First-principles data

crystal; space group; case; theory; result
PbGe; F-43m; -; PBE; "electronic DOS in a window of about ±0.2 eV centered on the Fermi energy 0.196 states/eV per atom; mean magnitude of the group velocity on the Fermi surface 7.947 10⁵ m/s"
Ni3S2; R32; (10-11) surface, 8.1 Å film; MACE-MPA-0 (machine-learned potential); specific surface energy 0.76 J m⁻²
TiWCP; P-6m2; -; PBEsol; electronic DOS in a window of about ±0.4 eV centered on the Fermi energy 0.376 states/eV per atom
NiB; Cmcm; (001) surface, 5.9 Å film; PET-OMat-S (machine-learned potential); specific surface energy 2.40 J m⁻²